Simulation summary

| compound | space group | case | theory | remark | result |
|---|---|---|---|---|---|
| zinc blende Si0.5Ge0.5 | - | cadmium dopant on a silicon site (Cd_Si), chemically ordered alloy, most stable configuration at every charge state | DD-r2SCAN | not checked against measurements | lowest eigenvalue of the elastic dipole tensor in charge state -1, with the Fermi level at the VBM (positive for lattice expansion) 1.1 eV; middle principal elastic dipole moment at charge -1, Fermi level at VBM (sign convention: positive expands the crystal) 8.6 eV; elastic dipole tensor, max. principal value (q = -1, E_F at VBM, > 0 for expansion) 8.6 eV |
| bixbyite indium oxide | - | aluminum dopant on an indium site (Al_In), most stable geometry for each charge state | DD-r2SCAN | the supercell may bias an open shell's anisotropy; not checked against measurements | lowest eigenvalue of the elastic dipole tensor in charge state +1, with the Fermi level at the VBM (positive for lattice expansion) -12.9 eV; middle principal elastic dipole moment at charge +1, Fermi level at VBM (sign convention: positive expands the crystal) -9.7 eV; elastic dipole tensor, max. principal value (q = +1, E_F at VBM, > 0 for expansion) -9.4 eV |
| anatase titanium dioxide | I4_1/amd | interstitial cobalt atom (Co_i), most stable configuration on the diffusion path | r2SCAN | a rival form or path lies close; the supercell may bias an open shell's anisotropy; not checked against measurements | lowest eigenvalue of the elastic dipole tensor in charge state +3, with the Fermi level at the VBM (positive for lattice expansion) 10.6 eV; middle principal elastic dipole moment at charge +3, Fermi level at VBM (sign convention: positive expands the crystal) 14.9 eV; elastic dipole tensor, max. principal value (q = +3, E_F at VBM, > 0 for expansion) 15.3 eV |
| alpha-Al2O3 | R-3c | N on O's site next to interstitial H, in its lowest form at each charge | HSEsol | the supercell may bias an open shell's anisotropy; not checked against measurements | lowest eigenvalue of the elastic dipole tensor in charge state +1, with the Fermi level at the VBM (positive for lattice expansion) 0.4 eV; middle principal elastic dipole moment at charge +1, Fermi level at VBM (sign convention: positive expands the crystal) 3.3 eV; elastic dipole tensor, max. principal value (q = +1, E_F at VBM, > 0 for expansion) 17.9 eV |
| β-Ga2O3 | C2/m | Sr on Ga's site, in its lowest form at each charge | HSE06 | not checked against measurements | lowest eigenvalue of the elastic dipole tensor in charge state -1, with the Fermi level at the VBM (positive for lattice expansion) 17.8 eV; middle principal elastic dipole moment at charge -1, Fermi level at VBM (sign convention: positive expands the crystal) 19.7 eV; elastic dipole tensor, max. principal value (q = -1, E_F at VBM, > 0 for expansion) 24.2 eV |
| 4H-silicon carbide | - | oxygen–nitrogen complex (O_i–N_i), most stable geometry for each charge state | DD-r2SCAN | not checked against measurements | lowest eigenvalue of the elastic dipole tensor in charge state +1, with the Fermi level at the VBM (positive for lattice expansion) 10.2 eV; middle principal elastic dipole moment at charge +1, Fermi level at VBM (sign convention: positive expands the crystal) 15.3 eV; elastic dipole tensor, max. principal value (q = +1, E_F at VBM, > 0 for expansion) 51.2 eV |
| w-aluminum nitride | - | silicon–germanium complex (Si_Al–Ge_Al), most stable geometry for each charge state | r2SCAN | not checked against measurements | lowest eigenvalue of the elastic dipole tensor in charge state -2, with the Fermi level at the VBM (positive for lattice expansion) 8.7 eV; middle principal elastic dipole moment at charge -2, Fermi level at VBM (sign convention: positive expands the crystal) 15.6 eV; elastic dipole tensor, max. principal value (q = -2, E_F at VBM, > 0 for expansion) 22.3 eV |
| InGaZnO4 | P2/m | vacancy of O next to interstitial H, with its cations ordered, in its lowest form at each charge | DD-r2SCAN | not checked against measurements | lowest eigenvalue of the elastic dipole tensor in charge state +1, with the Fermi level at the VBM (positive for lattice expansion) -3.7 eV; middle principal elastic dipole moment at charge +1, Fermi level at VBM (sign convention: positive expands the crystal) -0.9 eV; elastic dipole tensor, max. principal value (q = +1, E_F at VBM, > 0 for expansion) 3.4 eV |
| wurtzite beryllium oxide | P6_3mc | vacancy–nitrogen complex (Vac_O–N_O), most stable configuration on the diffusion path | HSE06 | a rival form or path lies close; not checked against measurements | lowest eigenvalue of the elastic dipole tensor in charge state +1, with the Fermi level at the VBM (positive for lattice expansion) 7.9 eV; middle principal elastic dipole moment at charge +1, Fermi level at VBM (sign convention: positive expands the crystal) 8.2 eV; elastic dipole tensor, max. principal value (q = +1, E_F at VBM, > 0 for expansion) 12.4 eV |
| baddeleyite-type hafnium oxide | - | interstitial copper atom (Cu_i), most stable geometry for each charge state | r2SCAN | the supercell may bias an open shell's anisotropy; not checked against measurements | lowest eigenvalue of the elastic dipole tensor in charge state +2, with the Fermi level at the VBM (positive for lattice expansion) 1.9 eV; middle principal elastic dipole moment at charge +2, Fermi level at VBM (sign convention: positive expands the crystal) 9.6 eV; elastic dipole tensor, max. principal value (q = +2, E_F at VBM, > 0 for expansion) 13.4 eV |
| MnP-type nickel monosilicide | Pnma | palladium dopant on a nickel site (Pd_Ni) | PBEsol | not checked against measurements | lowest eigenvalue of the elastic dipole tensor (positive for lattice expansion) 6.5 eV; intermediate eigenvalue of the elastic dipole tensor (positive for lattice expansion) 6.5 eV; elastic dipole tensor, max. principal value (> 0 for expansion) 7.5 eV |
| zinc blende boron arsenide | - | interstitial hydrogen atom (H_i), most stable geometry for each charge state | r2SCAN | not checked against measurements | lowest eigenvalue of the elastic dipole tensor in charge state 0 (positive for lattice expansion) 2.8 eV; median of the three elastic dipole tensor eigenvalues for the defect with charge 0 (positive when the crystal tends to expand) 2.8 eV; elastic dipole tensor, max. principal value (q = 0, > 0 for expansion) 17.2 eV |
| diamond (carbon) | - | single vacancy (Vac_C), most stable geometry for each charge state | r2SCAN | - | lowest eigenvalue of the elastic dipole tensor in charge state +1, with the Fermi level at the VBM (positive for lattice expansion) -0.7 eV; middle principal elastic dipole moment at charge +1, Fermi level at VBM (sign convention: positive expands the crystal) -0.3 eV; elastic dipole tensor, max. principal value (q = +1, E_F at VBM, > 0 for expansion) 7.3 eV |
| periclase (magnesium oxide) | - | hydrogen–boron complex (H_i–B_Mg), most stable geometry for each charge state | r2SCAN | not checked against measurements | lowest eigenvalue of the elastic dipole tensor in charge state +2, with the Fermi level at the VBM (positive for lattice expansion) 2.0 eV; middle principal elastic dipole moment at charge +2, Fermi level at VBM (sign convention: positive expands the crystal) 6.0 eV; elastic dipole tensor, max. principal value (q = +2, E_F at VBM, > 0 for expansion) 14.1 eV |
| rhombohedral lanthanum aluminate | R-3c | lanthanum vacancy defect (Vac_La), most stable geometry for each charge state | DD-r2SCAN | rough, as the host's stress is far from linear; not checked against measurements | lowest eigenvalue of the elastic dipole tensor in charge state -3, with the Fermi level at the VBM (positive for lattice expansion) -1.8 eV; middle principal elastic dipole moment at charge -3, Fermi level at VBM (sign convention: positive expands the crystal) -1.8 eV; elastic dipole tensor, max. principal value (q = -3, E_F at VBM, > 0 for expansion) 3.9 eV |
| cubic Sc2O3 | Ia-3 | vacancy of O, in its lowest form at each charge | HSE06 | the supercell may bias an open shell's anisotropy; not checked against measurements | lowest eigenvalue of the elastic dipole tensor in charge state +1, with the Fermi level at the VBM (positive for lattice expansion) -0.6 eV; middle principal elastic dipole moment at charge +1, Fermi level at VBM (sign convention: positive expands the crystal) 0.7 eV; elastic dipole tensor, max. principal value (q = +1, E_F at VBM, > 0 for expansion) 2.1 eV |
| hexagonal close-packed ruthenium | - | vacancy–gallium complex (Vac_Ru–Ga_Ru), most stable configuration on the diffusion path | PBEsol | a rival form or path lies close; this method missed its lab check | lowest eigenvalue of the elastic dipole tensor (positive for lattice expansion) -8.1 eV; intermediate eigenvalue of the elastic dipole tensor (positive for lattice expansion) -8.0 eV; elastic dipole tensor, max. principal value (> 0 for expansion) -3.9 eV |
| wurtzite gallium nitride | - | hydrogen–arsenic complex (H_i–As_N), most stable geometry for each charge state | r2SCAN | not checked against measurements | lowest eigenvalue of the elastic dipole tensor in charge state +1, with the Fermi level at the VBM (positive for lattice expansion) 20.4 eV; middle principal elastic dipole moment at charge +1, Fermi level at VBM (sign convention: positive expands the crystal) 29.1 eV; elastic dipole tensor, max. principal value (q = +1, E_F at VBM, > 0 for expansion) 34.2 eV |
| ordered Hf0.5Zr0.5O2 | Pc | tantalum dopant on a hafnium site (Ta_Hf), chemically ordered alloy, most stable configuration at every charge state | DD-r2SCAN | the supercell may bias an open shell's anisotropy; not checked against measurements | lowest eigenvalue of the elastic dipole tensor in charge state 0 (positive for lattice expansion) -2.9 eV; median of the three elastic dipole tensor eigenvalues for the defect with charge 0 (positive when the crystal tends to expand) -2.1 eV; elastic dipole tensor, max. principal value (q = 0, > 0 for expansion) -0.9 eV |
| diamond cubic Si | Fd-3m | B on Si's site next to interstitial Na, in its lowest form at each charge | r2SCAN | - | lowest eigenvalue of the elastic dipole tensor in charge state 0 (positive for lattice expansion) -2.5 eV; median of the three elastic dipole tensor eigenvalues for the defect with charge 0 (positive when the crystal tends to expand) -0.4 eV; elastic dipole tensor, max. principal value (q = 0, > 0 for expansion) -0.4 eV |
| beta-silicon nitride | - | vacancy–carbon complex (Vac_N–C_Si), most stable geometry for each charge state | HSE06 | not checked against measurements | lowest eigenvalue of the elastic dipole tensor in charge state +1, with the Fermi level at the VBM (positive for lattice expansion) -25.2 eV; middle principal elastic dipole moment at charge +1, Fermi level at VBM (sign convention: positive expands the crystal) -22.7 eV; elastic dipole tensor, max. principal value (q = +1, E_F at VBM, > 0 for expansion) -2.6 eV |
| rutile germanium dioxide | - | nitrogen dopant on an oxygen site (N_O), most stable geometry for each charge state | r2SCAN | the supercell may bias an open shell's anisotropy; not checked against measurements | lowest eigenvalue of the elastic dipole tensor in charge state 0 (positive for lattice expansion) 2.5 eV; median of the three elastic dipole tensor eigenvalues for the defect with charge 0 (positive when the crystal tends to expand) 3.5 eV; elastic dipole tensor, max. principal value (q = 0, > 0 for expansion) 4.2 eV |
| HfSiO4 | I41/amd | F on O's site, in its lowest form at each charge | DD-r2SCAN | not checked against measurements | lowest eigenvalue of the elastic dipole tensor in charge state +1, with the Fermi level at the VBM (positive for lattice expansion) -1.4 eV; middle principal elastic dipole moment at charge +1, Fermi level at VBM (sign convention: positive expands the crystal) 1.1 eV; elastic dipole tensor, max. principal value (q = +1, E_F at VBM, > 0 for expansion) 4.9 eV |
| monoclinic ZrO2 | P21/c | Cl on O's site next to F on O's site, in its lowest form at each charge | r2SCAN | the supercell may bias an open shell's anisotropy; not checked against measurements | lowest eigenvalue of the elastic dipole tensor in charge state +1, with the Fermi level at the VBM (positive for lattice expansion) 1.6 eV; middle principal elastic dipole moment at charge +1, Fermi level at VBM (sign convention: positive expands the crystal) 6.2 eV; elastic dipole tensor, max. principal value (q = +1, E_F at VBM, > 0 for expansion) 17.5 eV |